Compound	Space group	System	Theory	Result	lab value
10H-SiC	#156	-	DFT-PBEsol	lattice constant a 3.079 Å; lattice constant c 25.18 Å; density 3.221 g/cm³; mean distance to the nearest neighbour 1.885 Å; shortest distance from Si to another atom 1.884 Å	a = 3.079, c = 25.184 Å (α-SiC X, hexagonal); SiC (phase not stated): density 3.16 g/cm³
Sr2RuO2S2	I4/mmm	+0.75% biaxial strain in the (110) plane	DFT-PBEsol	volume 17 Å³ per atom	-